## chalcopyrite CuBSe2
HSE06, on the structure from HSEsol results
ion-clamped dielectric constant from the HSE06 hybrid functional: 7.80